Computed values

C6H2N2S2 [P-1, No. 2]
functional: r2SCAN+rVV10
electron occupation of the 3p subshell per sulfur atom: 3.7
centroid of the occupied S 3p PDOS (E_VBM = 0): -4.29 eV

La2NiSn3 [Pmm2, No. 25]
functional: r²SCAN
density of states at the Fermi level with spin-orbit coupling: 0.44 per eV per atom

Ca2FeSbO6 [P21/m, No. 11]
functional: HSE06
theoretical Eg (direct): 3.67 eV
theoretical Eg (with SOC): 3.66 eV

Cu3InS4 [Pmn21, No. 31]
functional: r²SCAN
ωp: 2.82 eV
rms electron group velocity at EF: 3.18 ×10⁵ m/s
product of resistivity and mean free path: 20.7 ×10⁻¹⁶ Ω m²
plasma frequency along the direction where it is lowest: 2.24 eV
highest plasma frequency ωp in any direction: 3.49 eV
product of bulk resistivity and mean free path (ρ0λ) along the optimal axis: 13.5 ×10⁻¹⁶ Ω m²

K2UI2Cl4 [C2/m, No. 12]
functional: HSE06
largest sphere-integrated U moment magnitude: 1.87 Bohr magnetons

Rb2LaPuSe4 [P2/m, No. 10]
functional: r2SCAN+rVV10 shifted to the HSE06 gap
theoretical absorption onset energy minus bandgap: 0.31 eV
direct absorption onset at α = 10 μm⁻¹: 2.56 eV
direct contribution to the absorption coefficient at 589 nm: 0.00 per μm
ideal solar cell efficiency for a 0.5 μm thick absorber with direct absorption only: 12.2 %

Rb6Sn3Cl14 [P3, No. 143]
functional: r2SCAN+rVV10
electron occupation of the 4p subshell per rubidium atom: 6.0
centroid of the occupied Rb 4p PDOS (E_VBM = 0): -9.70 eV
electron occupation of the 5s subshell per tin atom: 1.6
centroid of the occupied Sn 5s PDOS (E_VBM = 0): -5.31 eV
electron occupation of the 5p subshell per tin atom: 1.5
electron occupation of the 3p subshell per chlorine atom: 5.6

BaFe(AsO4)2 [C2/m, No. 12]
functional: r2SCAN+U
mean local plus induced spin moment per Fe atom: 4 Bohr magnetons

Mg2Zn2Ga [Immm, No. 71]
functional: r²SCAN
orbital-resolved DOS at EF for Zn 3d (eV⁻¹ per Zn atom): 0.007
orbital-resolved DOS at EF for Ga 4s (eV⁻¹ per Ga atom): 0.026
orbital-resolved DOS at EF for Ga 4p (eV⁻¹ per Ga atom): 0.28

Li2UMo2O10 [P-1, No. 2]
functional: r²SCAN
Vzz at the Mo nucleus: 2.86 ×10²¹ V/m²
EFG asymmetry (Mo): 0.97
magnitude of the Mo quadrupole coupling constant: 1.52 MHz
highest NQR transition frequency for Mo: 0.405 MHz

BaPdH4 [Cmcm, No. 63]
functional: r²SCAN
Vzz at the Ba nucleus: -4.67 ×10²¹ V/m²
EFG asymmetry (Ba): 0.17
magnitude of the Ba quadrupole coupling constant: 26.7 MHz
highest NQR transition frequency for Ba: 13.4 MHz
Vzz at the Pd nucleus: 5.17 ×10²¹ V/m²
EFG asymmetry (Pd): 0.70

VMoAs4 [Cm, No. 8]
functional: r²SCAN
magnetic ordering (Curie) temperature: 96 K
magnetic transition temperature from mean-field theory (MFT): 137 K
ΘCW: 137 K
energy span of the magnon dispersion: 159 meV